{"formula": "NbS/β-Ga2O3(001) metal-semiconductor junction", "xc": "r²SCAN with HSE06 band edges", "remark": "this method failed its lab check", "ΦBn [eV]": -0.02, "ΦBp [eV]": 4.21}
{"formula": "crystalline NbTiN2–amorphous Al2O3 interface", "xc": "r2SCAN", "remark": "a learned potential made the glass; this method failed its lab check", "effective work function [eV]": 3.266}
{"formula": "cubic ZrB12(111) on top of high-temperature hexagonal BaAl2O4(0001)", "xc": "r²SCAN+rVV10 with HSE06 band edges", "remark": "this method failed a lab check: a barrier's change between two metals on one substrate", "ΦBn [eV]": 0.49, "ΦBp [eV]": 5.14}
{"formula": "AlAsSb (Sb fraction 0.5625)–GaAsSb (Sb fraction 0.8125) heterointerface grown on AlP0.3125Sb0.6875(110)", "xc": "HSE06 with spin–orbit coupling", "CBO (second layer relative to the first layer) [eV]": -0.202, "VBO (first layer relative to the second layer) [eV]": -0.704, "theoretical bandgap of the first layer [eV]": 1.522, "theoretical bandgap of the second layer [eV]": 0.617}
{"formula": "film of tetragonal BiOF(001) on half-Heusler TmNiSb(110)", "xc": "r²SCAN+rVV10", "work of interfacial separation [J/m2]": 1.47, "shortest interatomic distance across the interface [angstrom]": 2.09, "interfacial dipole energy [eV]": 0.55}
{"formula": "largely disordered PbPt–amorphous HfO2 interface, with 2 O/nm² at the interface", "xc": "r2SCAN", "remark": "a learned potential made the glass; this method failed its lab check", "effective work function [eV]": 4.969}
{"formula": "I4/mcm Hf2Si(001) on Fm-3m BaSe(100)", "xc": "r²SCAN+rVV10", "shortest interatomic distance across the interface [angstrom]": 2.78, "interfacial dipole energy [eV]": 2.13}
{"formula": "GaN(10−10)–Cr(110) interface", "xc": "r²SCAN+rVV10", "remark": "this method failed its lab check", "work of separation (WoS) [J/m2]": 2.77, "work of adhesion (capped at twice the metal surface energy) [J/m2]": 2.77, "Young's contact angle [°]": 97}